Simulation summary

A surface Hf atom (bonded to 3 O and 4 F, and to N of the adsorbate; 2.1 Å below the adsorbate-free surface's top heavy atom) beside intact adsorbed pyridine on fluorinated monoclinic HfO2(-111), with 18.3 F per nm² (coverage 0.76 per nm²) was studied in r2SCAN ΔSCF on r2SCAN+rVV10 geometries (remark: its lab check passed, but had no case like this; the surface is metastable, as it has a lower form; its calibration, in a metal, may not carry over; a bond of the surface opens; less sure for a transition metal in a compound), where its binding energy E_b of the hafnium 4f7/2 level with respect to the vacuum level of the surface without adsorbates (calibrated to one measured line) equals 24.68 eV. A Hf atom (bonded to 4 Cl, and to O of the surface) of intact adsorbed HfCl4 on amorphous SiO2 after drying, with 1.4 free OH/nm² and exposed, strained Si centers (coverage 0.69 per nm²) was studied in HSE06 ΔSCF on r2SCAN+rVV10 geometries (remark: its lab check passed, but had no case like this; one small patch, and a learned potential made the glass; the surface is metastable, as it has a lower form; its calibration, in a metal, may not carry over; at best metastable, as a reacted form is lower; less sure for a transition metal in a compound), where its binding energy E_b of the hafnium 4f7/2 level with respect to the vacuum level of the surface without adsorbates (calibrated to one measured line) equals 23.47 eV.